First-principles data

| compound | symmetry | method | atomic volume [Å^3/atom] |
|---|---|---|---|
| Ta3WMo2 | P4/mmm | r2SCAN+SOC | 16.7 |
| orthorhombic Ba2GaSe | #63 | r2SCAN | 37.2 |
| orthorhombic HgSiS | #31 | r2SCAN | 23.6 |
| monoclinic Ba2Mg6In | #12 | r2SCAN | 30.4 |
| orthorhombic La4RuZn3 | #69 | r2SCAN | 25.3 |
| KInGe2O6 | C2/c | HSE06 | 13.5 |
| half-Heusler HfRhAs | #216 | PBEsol | 18.0 |
| BaSrAl4S8 | C222 | vdW-DF2 | 26.3 |